Computed values

Formula & Space group & System & Method & Remark & Initial-state O 1s core-level shift (CLS, binding-energy scale) from pristine bulk for one atom in the shell 2.9 Å from the defect center, higher in value of the shell's 2 site classes [eV] & O 1s E$_{B}$(defective) − E$_{B}$(pristine) in the initial-state picture for an atom 3.3 Å from the defect centre [eV] & O 1s E$_{B}$(defective) − E$_{B}$(pristine) in the initial-state picture for an atom 3.4 Å from the defect centre [eV] & Initial-state ΔE$_{B}$(O 1s), defective minus perfect crystal, for a single atom 3.5 Å from the defect centre (lower signed value of 2 site types there) [eV] & Initial-state O 1s core-level shift (CLS, binding-energy scale) from pristine bulk for one atom in the shell 3.5 Å from the defect center, higher in value of the shell's 2 site classes [eV] & O 1s E$_{B}$(defective) − E$_{B}$(pristine) in the initial-state picture for an atom 4.4 Å from the defect centre [eV] \\
\hline
monoclinic zirconia & P2$_{1}$/c & As$_\text{O}$, charge +1, on the O site with 3 Zr at 2.05 to 2.16 Å & DFT (r2SCAN) & such values missed their lab check & 0.16 & 0.28 & 0.23 & 0.01 & 0.41 & 0.41 \\